{"compound": "SiH2Cl2(a) → SiHCl2(a) + H(a) on Si-terminated CoSi2(111) predosed to a coverage of 5.4 Co atoms/nm²", "system": "simulation cell of 1.12 nm² in the surface plane", "method": "harmonic transition-state theory on RPBE//rev-vdW-DF2", "log10 of the backward rate constant in s⁻¹ (300 °C, per site at unit coverages)": 12.7, "log10 of the reaction probability per collision from the gas (300 °C)": 0.0}
{"compound": "the aqueous cleavage of the Si-H bond of Si(SiH3)3-H (a cluster model of silicon) by OH⁻", "system": "no further explicit waters, etchant at 1 mol/L, associative path", "method": "ωB97M-V/SMD//B3LYP-D4", "remark": "this method missed its lab check; with so few waters the separated reactants lie too high, so the etchant seems too reactive", "Gibbs energy of the reactant complex relative to the separated reactants (25 °C) [kJ/mol]": 16.8, "Gibbs energy of the intermediate relative to the separated reactants (adduct, 25 °C) [kJ/mol]": -18.3, "Gibbs energy of the second transition state relative to the separated reactants (Si-H breaks and H transfer, 25 °C) [kJ/mol]": 27.6, "Gibbs energy of the product complex relative to the separated reactants (25 °C) [kJ/mol]": -71.2}
{"compound": "reaction Zr(CH3)Cl3(a) + H(a) → ZrCl3(a) + CH4(a) on Al-terminated (110) D0₂₃-ZrAl3", "method": "harmonic transition-state theory on r2SCAN+rVV10//rev-vdW-DF2", "remark": "the same calculation in rev-vdW-DF2 missed its lab check on barriers", "log10 of the forward rate constant in s⁻¹ (200 °C, per site at unit coverages)": 2.5, "log10 of the forward rate constant in s⁻¹ (300 °C, per site at unit coverages)": 4.4, "log10 of the forward rate constant in s⁻¹ (400 °C, per site at unit coverages)": 5.8, "log10 of the backward rate constant in s⁻¹ (300 °C, per site at unit coverages)": 6.1}
{"compound": "an extra Ni atom in amorphous Ta3N5", "system": "mean over cells' lowest sites", "method": "HSE06 on r2SCAN geometries", "remark": "not checked against measurements; a learned potential made the glass; charge or spin leaves the guest in some cells; an electronic state is unsure", "transition level above valence band (+1/0) [eV]": 1.83}
{"compound": "HfZrO4 (HZO)", "space_group": "Pc", "system": "Al–Al defect pair (Al_Hf–Al_Hf), polar orthorhombic phase, Hf and Zr in alternate (001) planes, charge -1, spin 1/2, about C1 symmetry, nucleus: O with 1 Al at 1.86 Å, 1 Zr at 2.17 Å and 1 Hf at 2.26 Å, 2.86 Å from the atom with the most spin", "method": "DD-PBE0 on HSE06 geometries", "remark": "this charge is never the stable one", "isotropic ¹⁷O hyperfine coupling a [MHz]": -5.85, "axial ¹⁷O hyperfine coupling b (A∥ = a + 2b) [MHz]": -5.74, "quadrupole coupling eQVzz/h of ¹⁷O [MHz]": 2.46, "net spin on the atom (in its Voronoi cell) [electrons]": 0.032}
{"compound": "the aqueous cleavage of the Al-N bond of AlF2(H2O)-NHAl(OH)2(H2O) (a cluster model of AlN) by OH⁻", "system": "3 further explicit waters, etchant at 1 mol/L, hydrolysis", "method": "ωB97M-V/SMD//B3LYP-D4", "remark": "this method missed its lab check; includes the metal's uptake of water; the metal may hold too few waters; forms with a further bridge, which can be much lower, were left out", "Gibbs energy of the reactant complex relative to the separated reactants (25 °C) [kJ/mol]": -55.6, "Gibbs energy of the transition state relative to the separated reactants (Al-N breaks, 25 °C) [kJ/mol]": -16.0, "Gibbs energy of the product complex relative to the separated reactants (25 °C) [kJ/mol]": -94.0}
{"compound": "alpha-alumina", "space_group": "R-3c", "system": "Co in an interstitial position (Co_i), charge +2, spin 3/2, about Ci symmetry, nucleus: Co with 6 O at 1.98 to 1.99 Å and 2 Al at 2.25 Å, part of the defect and with the most spin", "method": "r2SCAN on HSE06 geometries", "remark": "transition-metal guests' couplings missed their lab check; the orbital term is left out, and may be large; in a test radical the isotropic part was over 25% off the all-electron value", "isotropic ⁵⁹Co hyperfine coupling a [MHz]": -144, "axial ⁵⁹Co hyperfine coupling b (A∥ = a + 2b) [MHz]": -40.9}
{"compound": "homogeneous gas-phase protolytic reaction between ScBr3 and PH3 producing Sc(PH2)Br2 and HBr", "method": "ωB97X-D3(BJ)", "Sc-P distance (new bond in the first product) [Å]": 2.48, "Sc-P Mayer bond order (new bond in the first product)": 1.09, "Hirshfeld charge on the Sc in the first product [e]": 0.58, "H-Br distance (new bond in the second product) [Å]": 1.42, "H-Br Mayer bond order (new bond in the second product)": 0.99}
{"compound": "amorphous In-Ga oxide (In:Ga = 1:5)", "system": "Ga atom (bonded to 4 O; 2.93 Å from the defect) at an O vacancy (charge +2; the missing O was bonded to 3 Ga; nearest metals Ga at 2.2 Å, Ga at 2.6 Å, Ga at 2.9 Å, Ga at 3.1 Å and Ga at 3.1 Å)", "method": "LAK on r2SCAN geometries", "remark": "such values missed their lab check; a learned potential made the glass; the sign means little, as η is near 1", "quadrupole coupling C_Q of ⁷¹Ga [MHz]": -12.4}
{"compound": "unmodified TiC (100) surface", "system": "ordered monolayer of the carboxylic acid C5H10O2 (R-COOH → RCOO* + ½ H2, R = butyl), molecules packed at 4.29 per nm², 2 to a cell", "method": "rev-vdW-DF2", "remark": "not checked against measurements", "reaction energy per molecule (from the uncoated surface and the gas, negative if favourable) [eV]": -1.27, "reaction energy per area (from the uncoated surface and the gas, negative if favourable) [eV/nm²]": -5.4, "work function of the uncoated surface [eV]": 4.69}
{"compound": "Ge4Se3S", "space_group": "P-1", "system": "Mo dopant on a Ge site (Mo_Ge), ordered alloy, host site 2i (neighbors: 1 × S, 2 × Se, ⟨d⟩ = 2.53 Å)", "method": "HSE06", "distance from the Mo atom to its nearest neighbour, S (charge +1) [Å]": 2.43, "displacement of the Mo atom from the lattice site (charge +1) [Å]": 0.75, "distance from the Mo atom to its nearest neighbour, S (charge 0) [Å]": 2.46, "displacement of the Mo atom from the lattice site (charge 0) [Å]": 0.83, "distance from the Mo atom to its nearest neighbour, S (charge -1) [Å]": 2.47, "displacement of the Mo atom from the lattice site (charge -1) [Å]": 0.90}
{"compound": "vitreous InGaZnO4", "system": "reaction In-O + HBr → In-Br + H-O of one molecule with one In-O bond, typical site, 2.2 Å In–O bond between the attacked In (bonded to 5 O) and the leaving O (bonded to 2 Zn and 2 In, at 103°, 104° and 105° to the bond), product side", "method": "r2SCAN+rVV10", "remark": "a learned potential made the glass; other bonds change too; the molecule falls apart with no barrier", "distance from the attacked In to the leaving O [Å]": 3.80, "distance from the attacked In to the molecule's Br [Å]": 2.71, "distance from the molecule's Br to the transferred H [Å]": 3.04, "distance from the leaving O to the transferred H [Å]": 0.98}
{"compound": "gas-phase dissociative ionization e⁻ + Se(OH)(OtBu) → Se(OH) + OtBu⁺ (rearranged) + 2 e⁻", "method": "B2GP-PLYP-D3(BJ)//ωB97X-D3(BJ)", "remark": "not checked against measurements", "thermochemical threshold energy at 0 K [eV]": 8.35}
{"compound": "SiMe3(NHSiMe3) adsorbed on GaN(0001), with OH on three in four of the top Ga atoms and H2O on the rest", "system": "undissociated, 0.95 molecules/nm²", "method": "r2SCAN+rVV10", "remark": "the slab has an unscreened polarization field; the surface is metastable, as it has a lower form", "net Bader charge on the adsorbate [e]": 0.01, "vacuum level shift on adsorption [eV]": 0.12}
{"compound": "antipolar orthorhombic (Pbca) HfO2 doped with 12.5 cat.% Ti", "system": "film constrained in plane to the (001) net of the polar phase, biaxially strained by +2%, own lowest-energy orientation, alloy modeled by one Hf28Ti4O64 SQS", "method": "HSE06 on r2SCAN+rVV10 geometries", "remark": "not checked against measurements", "theoretical band gap (counting any defect levels) [eV]": 4.52}
{"compound": "Al0.5Ga0.5N(0001) that is otherwise H-covered", "system": "reaction NH3(g) + CH3* → NH2* + CH4(g) (exchange with a surface group; the molecule's H atom bonds to the surface group's C atom, and the rest of the molecule stays on the surface) at a surface Ga atom, H on three top atoms in four, a neighbouring Ga bears H, 1.02 nm² cell", "method": "r2SCAN+rVV10", "remark": "one random arrangement of the alloy", "change in the cell's outward dipole (after the step, with any gaseous product gone, from the surface before the step) [e Å]": 0.27}
{"compound": "wurtzite aluminum nitride", "system": "Li–Ga defect pair (Li_Al–Ga_Al), charge 0, spin 1, about Cs symmetry, nucleus: N with 3 Al at 1.89 to 1.92 Å and 1 Li at 2.21 Å, with the most spin", "method": "HSE06", "principal ¹⁴N hyperfine value (smallest in size) [MHz]": -7.22, "principal ¹⁴N hyperfine value (middle in size) [MHz]": -7.48, "principal ¹⁴N hyperfine value (largest in size) [MHz]": 45.1, "core-polarization part of the isotropic ¹⁴N hyperfine coupling [MHz]": -17.3}
{"compound": "Ga lattice diffusion in face-centred cubic Ir", "method": "r2SCAN", "remark": "this method missed its lab check", "activation energy including any defect formation [eV]": 3.95}
{"compound": "amorphous Ga-Zn oxide (Ga:Zn = 2:1)", "system": "Ga atom (bonded to 4 O at 1.82 to 1.92 Å), defect-free, quenched sample 5", "method": "r2SCAN", "remark": "such values missed their lab check; a learned potential made the glass; the sign means little, as η is near 1", "quadrupole coupling C_Q of ⁷¹Ga [MHz]": -20.9, "field-gradient asymmetry η": 0.92}
{"compound": "h-boron nitride", "system": "H–O defect pair (H_i–O_N), at the measured lattice, charge 0, Cs symmetry, atom: the defect's O, with 3 B as neighbours", "method": "r2SCAN", "on-site force constant (stiffest axis, with all other atoms held) [eV/Å²]": 42.2, "on-site force constant (middle axis, with all other atoms held) [eV/Å²]": 26.5, "on-site force constant (softest axis, with all other atoms held) [eV/Å²]": 9.82}
{"compound": "diamond(100)-(2×1), with one H on each dimer atom", "system": "etch step (*C)2(*CH)CH + HF(g) → (*C)2(*CH)CF + H2(g) (HF replacing H), 1.01 nm² cell", "method": "r2SCAN+rVV10", "length of the new C-F bond in the product [Å]": 1.40}
{"compound": "Mo at the coincidence interface of Cu(111) with Si-terminated 3C-SiC(111)", "system": "substituting for Cu 1.0 Å from the interface plane, one solute atom per 0.72 nm², matched at 13:9 surface cells, rotated by 13.9°, SiC strained by -1.4% and -1.4%", "method": "r2SCAN", "remark": "not checked against measurements; an idealized interface, with no sites tried inside the SiC", "segregation energy from a substitutional site in bulk Cu (negative if bound) [eV]": -1.28}
{"compound": "extra Ag atom in PSG with P:Si = 1:8", "system": "total charge 0, sample mean over the set of cells", "method": "HSE06 on r2SCAN geometries", "remark": "not checked against measurements; the glass is a bond-switching model", "barrier to migrate 10 Å from its lowest site [eV]": 1.11}
{"compound": "MoN (molybdenum mononitride)", "space_group": "Pnma", "system": "Rh dopant on a Mo site (Rh_Mo), element-rich limits at μi = μi(pure element) or where a vacancy formation energy reaches zero, other compounds neglected", "method": "optB86b-vdW on r2SCAN geometries", "remark": "not checked against measurements; the perfect host can distort, which makes this less sure", "solution energy (Mo-rich, Rh from bulk Rh) [eV]": 2.39, "solution energy (N-rich, Rh from bulk Rh) [eV]": 1.31}